BaIr2Sn2 (space group I4/mmm), (001) surface; DFT (r2SCAN); work function Φ: 1.77 eV
Ba3PdO(101) slab (space group Pnma); r2SCAN+rVV10; work function Φ: 2.47 eV
Ir3PtB(10-12) slab (space group P-3m1); DFT (r2SCAN); work function Φ: 5.52 eV
K2Pd6Sb(110) slab (space group C2/m); DFT (r2SCAN); work function Φ: 2.69 eV
Nb3Sn7(001) slab (space group P-1); r2SCAN+rVV10; work function Φ: 4.86 eV
CsYbP(001) slab (space group P4/nmm); r2SCAN+rVV10; work function Φ: 2.18 eV
ordered Hg0.75Zn0.25(10-11) slab (space group P63/m); DFT (r2SCAN); work function Φ: 4.12 eV
AcThN2(0001) slab (space group R-3m); DFT (r2SCAN); work function Φ: 2.90 eV
full-Heusler Pd2TiSn(111) slab; r2SCAN+rVV10; work function Φ: 4.83 eV
YSn2(001) slab (space group Cmcm); DFT-PBE; work function Φ: 3.79 eV
Ca2Ir2Si (space group C2/c), (111) surface; DFT (r2SCAN); work function Φ: 2.62 eV
AcTlGe(001) slab (space group Imma); DFT (r2SCAN); work function Φ: 4.12 eV
ThOsSi(001) slab (space group P4/nmm); DFT-PBE; work function Φ: 2.29 eV
CsPt2Ag(0001) slab (space group R-3m); DFT (r2SCAN); work function Φ: 1.21 eV
Pt2ZnSi(10-12) slab (space group P63/mmc); DFT (r2SCAN); work function Φ: 4.44 eV
LiOsP (space group P4/nmm), (001) surface; r2SCAN+rVV10; work function Φ: 2.65 eV
HfZr2(51-1) slab (space group C2/m); DFT (r2SCAN); work function Φ: 3.84 eV
Cs3Ir4Sn4(110) slab (space group I-43m); r2SCAN+rVV10; work function Φ: 1.88 eV
Pt5In12(010) slab (space group Cmmm); DFT-PBE; work function Φ: 3.71 eV
KNi12B6(01-12) slab (space group R-3m), NM calculation; DFT (r2SCAN); work function Φ: 4.43 eV
AcPdGe(0001) slab (space group P-6m2); DFT (r2SCAN); work function Φ: 1.90 eV
La2ThGe2(100) slab (space group P4/mbm); DFT (r2SCAN); work function Φ: 2.95 eV
Pt6P(112) slab (space group P4/mmm); DFT (r2SCAN); work function Φ: 5.54 eV
HfTiZnN(150) slab (space group Cmcm); DFT (r2SCAN); work function Φ: 3.67 eV